First-principles data

Within r²SCAN+rVV10, tin chloride (SnCl2) in R-3 is found to have a ΔE_f of -1.2 eV per atom. As measured, SnCl2 (Pnma) has a formation enthalpy of -325 kJ/mol (298 K). BaMnC2O6 in R-3 was studied in r²SCAN, where its largest atomic magnetic moment equals 4.23 μB, its μ_0M equals 0.00 T and its energy by which FM order is favored over the best competing order equals -13 meV per magnetic atom.